First-principles data

The point defect Se$_{\mathrm{O}}$ in c-In$_2$O$_3$ (charge +1, spin 1/2, about C1 symmetry, nucleus: In with 6 O at 2.16 to 2.22 Å, 3.44 Å from the atom with the most spin) was studied in DFT-HSE06 (remark: this charge is never the stable one), where its e²Qq/h of ¹¹⁵In equals 171 MHz, its asymmetry of the EFG tensor equals 0.19, its atomic spin population (Voronoi partitioning) equals -0.004 electrons, its s contribution to the site's PAW-sphere spin magnetisation equals -0.002 electrons, its atomic p spin population ρ$_p$ (PAW sphere) equals -0.002 electrons and its d-projected spin magnetization within the atom's PAW sphere equals -0.001 electrons.